{"formula": "monoclinic hafnium dioxide", "sg": "P21/c", "case": "Mg-for-Hf substitution, charge 0, atom: O with 1 O at 1.50 Å, 1 Mg at 2.06 Å and 1 Hf at 2.19 Å, 2.1 Å from the defect", "xc": "PBEsol ΔSCF on r2SCAN geometries", "remark": "such values missed their lab check; less sure, as charge may have moved towards the hole", "O 1s core-level shift relative to the same site in the perfect crystal [eV]": 1.95, "O 1s BE shift referenced to the mean over O sites in the pristine host [eV]": 1.71}
{"formula": "a-Hf0.5Zr0.5O2/a-SiO2 stack", "case": "O atom (bonded to 3 Hf at 2.00 to 2.19 Å; 4.4 Å into the amorphous Hf0.5Zr0.5O2 from the interface) in a stack", "xc": "HSE06 ΔSCF", "remark": "atoms' shifts narrowly missed their lab check; one small model of the interface", "O 1s CLS vs. mean BE inside a-Hf0.5Zr0.5O2 [eV]": -0.41}
{"formula": "amorphous multicomponent oxide with In, Ga and Zn cations in a mole ratio of 1:1:4", "case": "O atom (neighbours Ga at 1.89 Å (which has 4 O), Zn at 2.03 Å (4 O), Ga at 2.15 Å (5 O), In at 2.17 Å (5 O)), non-defective cell, melt-quench realization 3", "xc": "r2SCAN ΔSCF", "remark": "not checked against measurements; a learned potential made the glass", "O 1s BE shift vs. mean O BE of the defect-free film [eV]": 0.18}
{"formula": "a-InGaZnO4 at a low density of 5.53 g/cm³", "case": "O atom (of a hydroxyl; neighbours Zn at 1.94 Å (which has 4 O), Ga at 2.02 Å (5 O); H at 0.964 Å; 0.96 Å from the defect) at interstitial H (charge -1; as a hydroxyl; nearest metals Zn at 2.4 Å, Zn at 2.4 Å, Ga at 2.5 Å, In at 2.9 Å and Ga at 2.9 Å)", "xc": "LAK ΔSCF on r2SCAN geometries", "remark": "a learned potential made the glass; metals trap two of the electrons, and in HSE06 such forms are almost never as stable as charge +1; includes a lasting rearrangement of the glass; without the cell's charged background, about 0.2 eV higher per unit of positive charge", "O 1s BE shift vs. mean O BE of the defect-free film [eV]": 1.35}